Sc2O2Se (#139) / PBE / electron effective mass: 3.03 electron masses
Sc2GaAl2Sb5 (#9) / LDA / electron effective mass: 0.64 electron masses
Mg2CdHgTe4 (#8), ε_biax = +0.75% in the (001) plane / RPBE / electron effective mass: 0.11 electron masses
Hf3SiO8 (#71) / r2SCAN / electron effective mass: 0.88 electron masses
SnSiO4 (#14) / TASK / electron effective mass: 0.36 electron masses
Zr2HfGeO8 (#8) / GLLB-SC / electron effective mass: 0.98 electron masses
SiGe5N8 (#6), +1.5% equibiaxial strain in (010), other strain components zero / PBEsol / electron effective mass: 0.26 electron masses
CaPbZr2O6 (P4mm) / PBE / electron effective mass: 0.50 electron masses